Computed values

first transition state in the aqueous cleavage of the Si-F bond of Si(SiH3)3-F (a cluster model of silicon after a halogen's etch) by water, 3 further explicit waters, in pure water, associative path; at this point: Si-O forms and 2 H transfers by B3LYP-D4/C-PCM => Si-F distance (bond to the leaving group) 1.845 Å, magnitude of the imaginary frequency 369 cm-1, Si-O distance (forming bond) 1.882 Å, angle between the forming bond and the bond to the leaving group 177 degrees
gas-phase formation of MoH(O)F<sub>3</sub> and SiHCl<sub>2</sub>F from MoOF<sub>4</sub> and SiH<sub>2</sub>Cl<sub>2</sub> via ligand exchange by ωB97X-D3(BJ) => Si-F distance (new bond in the second product) 1.59 Å, Si-F Mayer bond order (new bond in the second product) 1.15, Hirshfeld charge on the Si in the second product 0.43 e
the transition state of the gas-phase reaction WF6 + SiH(OSiH3)3 → WHF5 + SiF(OSiH3)3, singlet path; second reactant: a molecular model of a hydride; surface modeled: silica by ωB97X-D3(BJ) => Si-F distance (forming bond) 1.89 Å, Si-F Mayer bond order (forming bond) 0.53
the product complex of the gas-phase ligand exchange NbF5 + SiH2Cl2 → NbClF4 + SiH2ClF, singlet by ωB97X-D3(BJ) => Si-F distance (bond that the reaction forms) 1.65 Å, Si-F Mayer bond order (bond that the reaction forms) 0.86